Computed values

the reaction MoCp(CO)2(NO)(g) + 2 HCHO(g) → Mo(s) + CO2(g) + 2 C2H2(g) + HCN(g) + 3 CO(g) + 2 H2(g) was studied in ωB97M-V with measured sublimation enthalpies (remark: this method missed its lab check), where its heat of reaction at 298 K (ΔH) equals 2.65 eV.

the reaction Ir(acac)(CO)2(g) + 3 O3(g) → Ir(s) + 7 CO(g) + 7/2 H2(g) + 3 O2(g) (acac: acetylacetonate) was studied in ωB97M(2) with measured sublimation enthalpies (remark: the same calculation in ωB97M-V missed its lab check), where its heat of reaction at 298 K (ΔH) equals -5.87 eV.

the reaction Ru(cymene)(chd)(g) + (CH3)3CNH2(g) → Ru(s) + C6H6(g) + 13/2 C2H4(g) + HCN(g) (chd: 1,3-cyclohexadiene, cymene: p-cymene) was studied in ωB97M(2) with measured sublimation enthalpies (remark: the same calculation in ωB97M-V missed its lab check), where its heat of reaction at 298 K (ΔH) equals 6.44 eV.

Within ωB97M-V with measured sublimation enthalpies, the reaction Rh(MeCp)(chd)(g) + 5/4 HCHO(g) → Rh(s) + 2 C6H6(g) + 5/4 CO(g) + 11/4 H2(g) (chd: 1,3-cyclohexadiene) (remark: this method missed its lab check) is found to have a heat of reaction at 298 K (ΔH) of -0.81 eV.